Computed values

Formula; Symmetry; Case; Method; Remark; Result
In5AlSb6; P3m1, #156; -; r2SCAN+rVV10; -; volume 34 Å³ per atom
BaZn2Al; R-3m, #166; -; DFT (LDA); -; theoretical electronic band gap 0.0 eV
YMg5Pd3Zn3; Imm2, #44; -; hybrid DFT (HSE06); -; volume 18 Å³ per atom
CO2; P42/mnm, #136; -; PBEsol+D3; -; frequency of the lowest Γ-point optical mode (negative values denote imaginary frequencies) 94.07 cm⁻¹
K3NaMoWO8; P3m1, #156; +1% axial strain along [11-20] at fixed cross-section; SCAN0; doubtful: the cells may differ in a second way, such as a distortion that only some of them made, so their differences needn't come from the stated change; theoretical electronic band gap 7.3 eV
In2ZrF6; C2/m, #12; uniaxial [100] strain of -2%; r2SCAN+SOC; -; volume 19 Å³ per atom
W2GaP; P4mm, #99; in the W2SiP lattice; hybrid DFT (HSE06); -; "mean density of states in a window of roughly ±0.2 eV centred on EF 0.204 states/eV per atom; Fermi velocity averaged over the Fermi surface 3.803 10⁵ m/s"
MgZn3Se4; R3m, #160; in the CdZn3Se4 lattice; CAM-B3LYP; -; theoretical electronic band gap 4.9 eV
Pd5AgSe; P4/mmm, #123; -; HISS; doubtful; mean density of states in a window of roughly ±0.2 eV centred on EF 0.314 states/eV per atom
Ca2HfZrSb3P; Pm, #6; -; DFT-PBEsol; -; "mean density of states in a window of roughly ±0.4 eV centred on EF 0.291 states/eV per atom; arithmetic mean of the Voigt and Reuss shear moduli 34.64 GPa; E_VRH 88.32 GPa; max. Γ phonon freq. (computed cell) 257.8 cm⁻¹; Ca2HfZrSb4–Ca2HfZrP4 mixing energy (P2/m endmembers as reference) 30.00 meV per atom; νH 0.275"
Ge7Si9; R3m, #160; -; DFT-PBEsol; -; formation energy per atom 0.0 eV per atom
Cu2InAlS4; I-42m, #121; uniaxial [001] strain of -4.5%; mBEEF; -; "E_strain 7.285 meV per atom; applied uniaxial stress (σ > 0 for tension) -2.312 GPa"
In5P2As3; Cm, #8; -; r2SCAN+D3(BJ)-ATM; -; formation energy per atom -0.4 eV per atom
SrNiCuAl; R3m, #160; -; DFT (r2SCAN); -; "theoretical density 4.832 g/cm3; mean nearest-neighbour (NN) spacing 2.576 Å; a-axis length 4.211 Å; c 15.90 Å; Al-site bond length averaged over the 6 nearest neighbours 2.454 Å"
Ge2BiSbSe5; Cm, #8; -; DFT (r2SCAN); -; frequency of the lowest Γ-point optical mode (negative values denote imaginary frequencies) -75.42 cm⁻¹
La2NiSn; R3m, #160; -; DFT (r2SCAN); -; volume 25 Å³ per atom
ZrPt5; Cmmm; -; DFT-PBEsol; -; Debye temperature from elastic constants 298.2 K
Ti2Zr4N3; Cm, #8; in the Ti2Nb4N3 lattice; DFT (r2SCAN); -; ρ(300 K) 123 micro-ohm cm
Cd3Zn2S4Se; R3m, #160; -; DFT-PBEsol; -; "orientationally averaged effective hole mass (harmonic average) 0.329 m₀; arithmetic mean of the Voigt and Reuss shear moduli 20.62 GPa; E_VRH 55.81 GPa; c11 92.97 GPa; c12 45.82 GPa"
SrCaAuAs; F-43m; -; MACE-MPA-0 (machine-learned potential); -; formation energy per atom -1.0 eV per atom
Ga2BAs3; I-4m2; +3% biaxial strain in the (001) plane, other dimensions held; HSE12; -; theoretical electronic band gap 1.4 eV
K2InBiI4Br2; P1, #1; -; DFT-PBEsol; -; electron effective mass 0.24 m₀
K4H2O2BrCl; Pm; -; DFT (r2SCAN); -; electron effective mass 0.45 m₀
AlGa2P3Ge3S3; P31m; -; r2SCAN+D3(BJ); -; "orientationally averaged effective hole mass (harmonic average) 0.397 m₀; max. Γ phonon freq. (computed cell) 434.4 cm⁻¹; AlPGeS–GaPGeS mixing energy (P3m1 endmembers as reference) -2.593 meV per atom"
Zn3InSnSe2; R-3m; -; DFT-PBEsol; -; formation energy per atom -0.1 eV per atom
NbPd; P4/mmm, #123; -; hybrid DFT (HSE06); -; theoretical electronic band gap 0.0 eV
Rb2MgC2O6; R-3m, #166; -; DFT (r2SCAN); -; "frequency of the lowest Γ-point optical mode (negative values denote imaginary frequencies) 79.69 cm⁻¹; average lattice thermal conductivity at 300 K 1.899 W/m·K; basal-plane (⊥ c) lattice thermal conductivity at T = 300 K 2.333 W/m·K; phonon thermal conductivity along the c-axis at 300 K 1.030 W/m·K; mean phonon thermal conductivity κph at 300 K, excluding phonon-isotope scattering 1.908 W/m·K"
MgCN2; R-3m, #166; ε_biax = +2.25% in the (0001) plane; hybrid DFT (HSE06); -; volume 11 Å³ per atom
MgCd2ZnSe4; Cm, #8; -; MACE-MPA-0 (machine-learned potential); -; "S-wave velocity of the polycrystalline material 1.865 km/s; Debye temperature from elastic constants 205.7 K"
InGaSb2; Pmc21, #26; -; DFT-PBEsol; -; incompressibility 46 GPa
Ca4S3Se; P4/mmm, #123; at 0.5 GPa; r2SCAN+D4; -; static dielectric constant κ 11
In3Ga2P2Sb3; R3m, #160; uniaxial [0001] strain of +1%; DFT (r2SCAN); without LO-TO splitting; maximum zone-center phonon frequency (no LO-TO splitting) 315 cm⁻¹